compound & symmetry & system & method & computed energy band gap [eV] & lab value \\
\hline
triclinic GaAlSTeSe & No. 1 & - & HSE06 & 2.85 & - \\
trigonal In₅Ga₃Te₄Se₄ & No. 156 & - & B1WC & 0.70 & - \\
PbZrO3 & Amm2 & +3% shear strain between [100] and [010] & RS-DDH+SOC & 3.66 & - \\
orthorhombic NaAs₃O₄Br₂ & No. 38 & - & DD-RSH-CAM+SOC & 2.46 & - \\
zircon (ZrSiO₄) & - & biaxially strained by -1% in the (110) plane & HSEsol & 6.46 & unstrained ZrSiO4 (body-centred tetragonal, I41/amd): band gap = 6.5 eV (approximate experimental value) \\
tetragonal Au₄Sn₂BiSb & No. 119 & - & HSE12s & 0.00 & - \\
Sn5STe4 & Imm2 & -1.5% biaxial strain in the (100) plane & HSE06 & 0.18 & - \\
tetragonal CaAg₆Ga₂ & No. 123 & - & PBEsol & 0.00 & - \\